Computed values

DFT-PBE run on Na2S (P63/mmc) finished: energy relative to the Fm3̄m phase = 104.5 meV atom⁻¹
DFT-PBEsol run on ordered In₀.₅Ga₀.₂₅Al₀.₂₅Sb (P3m1), +2.4% equibiaxial strain in (0001) finished: strain along the (0001) plane normal = -1.208 %
DFT-r2SCAN run on AlInYN₃ (C2/m) finished: electron band mass = 0.20 m_e
PBE+D3(BJ) run on ordered W₀.₅Mo₀.₅S₁.₇₅Se₀.₂₅ (P3m1) finished: wavenumber of the lowest-lying optical phonon at the Brillouin zone centre (negative if imaginary) = 19.62 cm-1